Calculated properties

a-SiO2 (4.1 OH/nm²), MoO2Cl2 adsorbed on a full inhibitor layer of phenylphosphonic acid (bound by PhPO3H2 + OH* → PC6H6O3* + H2O; 3.4 per nm²), less one molecule per cell,, in-plane cell area 1.45 nm² | r2SCAN+rVV10 (remark: one patch of a glass that a learned potential made; the slab has a lower form) | shortest distance from the molecule's Cl to the surface's H 2.50 Å | shortest distance from the molecule's Mo to an inhibitor's O 2.11 Å | height of the precursor's Mo above the undisturbed layer's top heavy atom -2.0 Å | net Bader charge of the adsorbed molecule -0.11 e